Calculated properties

Q: What does rev-vdW-DF2 give for monoclinic ZrBr4 [P2/c, monoclinic] (remark: has imaginary modes)?
A: The minimum Br-Zr distance is 2.487 Å.